Formula; Space group; System; Functional; Remark; Surface energy [J/m²]
MgNaRbO2; C2/c, #15; (001)-oriented surface, 6.9 Å thick; r2SCAN+D3(BJ); -; 1.00
SnMgF6; R-3, #148; (11-20)-oriented surface, 13.3 Å thick; r2SCAN+SOC; doubtful: it includes the strain energy of another functional's geometry; 0.77
MgNb2S4; Pnnm; (001) surface, 5.0 Å film; HISS; doubtful: it includes the strain energy of another functional's geometry; 1.38
MnN; I4/m, #87; (110)-oriented surface, 5.3 Å thick; HSE12; doubtful: it includes the strain energy of another functional's geometry; 0.79
Ni2RhFe; I4/mmm, #139; (100)-oriented surface, 8.9 Å thick; r2SCAN; -; 2.51
Sr2Ni3; P-3m1; (11-20) surface, 8.1 Å film; HSE06; doubtful: it includes the strain energy of another functional's geometry; 0.87
Sn2OFBr; Cmme, #67; (110)-oriented surface, 10.3 Å thick; MS-B86bl; doubtful: it includes the strain energy of another functional's geometry; 0.07
InY2N; Cmcm, #63; (001)-oriented surface, 7.2 Å thick; PBEsol; -; 1.07
Cd4MgO5; I-4, #82; (100)-oriented surface, 7.8 Å thick; HSE06; doubtful: it includes the strain energy of another functional's geometry; 1.58
Pt2Ir; P-3m1, #164; (10-10)-oriented surface, 21.5 Å thick; HSE06; doubtful: it includes the strain energy of another functional's geometry; 2.06
AlAg2; P4/nmm, #129; (100)-oriented surface, 7.1 Å thick; r2SCAN+SOC; -; 1.05
Rb2CaCl2I2; I4/mmm; (100) surface, 8.0 Å film; HSEsol; doubtful: it includes the strain energy of another functional's geometry; 0.20